Simulation summary

## anatase-type ZrO2
diffusion Monte Carlo on cohesion (with LDA's fixed nodes) results
DMC atomization energy per atom: 7.63 eV per atom
expt.: ZrO2 (phase not stated): cohesive energy = 7.573 eV per atom (heats of formation)

## CuAu-ordered CuAlSe2
diffusion Monte Carlo on cohesion (with LDA's fixed nodes) results
DMC atomization energy per atom: 3.70 eV per atom